At the r2SCAN+U level, monoclinic MnCrO2(OH)2 (Cc) shows a formation energy of -1.8 eV/atom.
At the DFT (PBE) level, LiBeN (P4/nmm) shows a formation energy of -0.8 eV/atom.
According to r2SCAN meta-GGA, orthorhombic U2B3C2 (Cmmm) has a formation energy of -0.4 eV/atom.
At the r2SCAN meta-GGA level, monoclinic Li4Sr3Si2N6 (C2/m) shows a formation energy of -1.0 eV/atom.
According to r2SCAN meta-GGA, tetragonal Cd2SiTe4 (I-4) has a formation energy of -0.4 eV/atom.
According to r2SCAN meta-GGA, FeIr (I41/amd) has a formation energy of -0.1 eV/atom.
At the r2SCAN+rVV10 level, trigonal InBr (indium(I) bromide) (P-3m1) shows a formation energy of -0.6 eV/atom. In experiments on InBr (Cmcm), the formation enthalpy is -41.9 kcal/mol (298 K).
At the DFT (PBE) level, thenardite-type silver sulfate shows a formation energy of -0.8 eV/atom. Experimentally, it has a formation enthalpy of -715 kJ/mol (orthorhombic, 298 K).
According to r2SCAN meta-GGA, triclinic MgV8O9 (P-1) has a formation energy of -2.3 eV/atom.
At the r2SCAN+rVV10 level, Ba2TeSe3 (C2) shows a formation energy of -1.6 eV/atom.
At the r2SCAN meta-GGA level, AuTl5Te2 (I4/mcm) (no spin) shows a formation energy of -0.2 eV/atom.
At the r2SCAN+U level, monoclinic CdMn2O3 (Cc) shows a formation energy of -1.7 eV/atom.
According to DFT (PBE), orthorhombic Zr2TiAl4Si3 (Cmmm) has a formation energy of -0.5 eV/atom.
At the r2SCAN+rVV10 level, tetragonal AgBe2AlTe4 (I-4) shows a formation energy of -0.4 eV/atom.
At the DFT (PBE) level, double perovskite strontium iron tungstate shows a formation energy of -2.4 eV/atom.
At the HSE06 hybrid DFT level, rhombohedral potassium hexafluoroarsenate (R-3) shows a formation energy of -2.5 eV/atom.